Computed values

- hydroxylated anatase TiO2(001), with 4.7 terminal OH per nm², C atom (bonded to H, C and N; one of 2 alike) of intact adsorbed 1,3-dimethylimidazol-2-ylidene, coverage 0.78 per nm²: HSE06 ΔSCF on r²SCAN+rVV10 geometries (remark: not checked against measurements; the real surface's full reconstruction is left out; at best metastable, as a reacted form is lower) core-level C 1s binding-energy shift (relative to C bonded to H, C and N in gaseous IMe) 0.56 eV
- OH-terminated α-cristobalite SiO2(101) bearing 4.9 single Si–OH groups per square nanometer, C atom (in C4H11GaN2; bonded to 2 H and N) of the adsorbed product of the step O-Ga(NMe2)2* + H → O-Ga(NMe2)(NMeCH2)* + H2 (earlier: Ga(NMe2)3 monomer binds at O-H and loses NMe2 as HNMe2), at a coverage of 0.61/nm²: r²SCAN ΔSCF on r²SCAN+rVV10 geometries (remark: not checked against measurements; the product may have lower forms) core-level C 1s binding-energy shift (relative to C bonded to 3 H and N in gaseous Ga(NMe2)3) -0.80 eV, initial-state part of the C 1s shift (relative to C bonded to 3 H and N in gaseous Ga(NMe2)3) 0.54 eV, final-state (screening) part of the C 1s shift (relative to C bonded to 3 H and N in gaseous Ga(NMe2)3) -1.34 eV
- OH-terminated m-ZrO2(-111) (4.5 bridging OH nm⁻²), C atom (in C5HF6O2; bonded to 3 F and C; one of 2 alike) of reacted hexafluoroacetylacetone (enol) (split into C5HF6O2 (on Zr) and H (on O)), at a coverage of 0.75/nm²: PBEsol ΔSCF on r²SCAN+rVV10 geometries (remark: not checked against measurements; other products may be lower) carbon 1s core-level shift relative to C bonded to 3 F and C in hexafluoroacetylacetone vapour, averaged over 2 such atoms -1.52 eV
- hydroxylated (-111) facet of m-HfO2 bearing 2.3 terminal and 2.3 bridging OH groups plus 2.3 adsorbed H2O per nm², C atom (in C5HF6O2; bonded to H and 2 C) of reacted hexafluoroacetylacetone (enol) (split into C5HF6O2 (on Hf) and H (on O)), at a coverage of 0.76/nm²: PBEsol ΔSCF on r²SCAN+rVV10 geometries (remark: not checked against measurements; other products may be lower) C 1s core-level shift relative to C bonded to H and 2 C in gas-phase Hhfac -2.03 eV
- β-Si3N4(0001) with 6.0 NH2 and 6.0 NH per nm², C atom (in C4H10O2Sb; bonded to 3 H and C; one of 2 alike) of the adsorbed product of the step N-H* + Sb(OEt)3 → N-Sb(OEt)2* + EtOH, coverage 0.67 per nm²: PBEsol ΔSCF on r²SCAN+rVV10 geometries (remark: not checked against measurements; the product may have lower forms; less sure, as electrons probably drifted into a level that the hole pulls down) core-level C 1s binding-energy shift (relative to C bonded to 3 H and C in gaseous Sb(OEt)3) -1.30 eV
- hydroxylated α-Al2O3(0001) surface with 15.3 bridging OH groups per nm², C atom (bonded to H, O and 2 C; one of 3 alike) of intact adsorbed Al(OiPr)3, at a coverage of 0.73/nm²: PBEsol ΔSCF on r²SCAN+rVV10 geometries (remark: not checked against measurements) core-level C 1s binding-energy shift (relative to C bonded to H, O and 2 C in gaseous Al(OiPr)3) -1.08 eV
- SiO2 on the polar faces of 4H-SiC, C atom (bonded to 3 Si at 1.77 to 1.78 Å; 2.1 Å from the defect's centre; 5.7 Å into the 4H-SiC from the interface at the C face (000-1) of 4H-SiC) (the higher in binding energy of 2 such) at a Si vacancy (charge -3; spin moment 1 μB; 6.4 Å into the 4H-SiC from the interface at the C face (000-1) of 4H-SiC) in a stack: r²SCAN ΔSCF on HSE06 geometries (remark: atoms' shifts narrowly missed their lab check; one small model of the interface; the mean of any spin-split line) defect-induced shift in the C 1s binding energy of the same atom -3.04 eV